First-principles data

| crystal | system | functional | remark | isotropic component of the germanium-73 hyperfine tensor [MHz] | b(⁷³Ge) (hyperfine tensor with A∥ = a + 2b) [MHz] |
|---|---|---|---|---|---|
| argutite (GeO₂) | Cr substituting for Ge (CrGe), charge +1, spin 1/2, about D2h symmetry, nucleus: Ge with 6 O at 1.86 to 1.90 Å, 2.89 Å from the atom with the most spin, mean of 2 alike | DD-PBE0 on HSE06 geometries | the isotropic part lacks core polarization | -22.6 | -0.76 |
| diamond-cubic Ge | Bi-P pair (BiGe–PGe), at the measured lattice, charge +1, spin 1/2, about Cs symmetry, nucleus: Ge with 4 Ge at 2.44 to 2.45 Å, 5.95 Å from the atom with the most spin, mean of 2 alike | r2SCAN on HSE06 geometries | this charge is never the stable one; the isotropic part lacks core polarization | -13.6 | -0.40 |
| 2H-AlN | Ge-vacancy pair (GeAl–VN), charge -3, spin 1/2, about Cs symmetry, nucleus: Ge with 3 Al at 2.34 to 2.37 Å, part of the defect and with the most spin | r2SCAN on HSE06 geometries | the isotropic part lacks core polarization | -359 | -15.2 |
| zinc-blende Si₀.₅Ge₀.₅ | Zn substituting for Si (ZnSi), an ordered alloy, charge -1, spin 1/2, about Cs symmetry, nucleus: Ge with 4 Si at 2.40 to 2.41 Å, 3.89 Å from the atom with the most spin | HSE06 hybrid DFT | probably depends on the cell's size; the isotropic part lacks core polarization | -3.71 | -2.00 |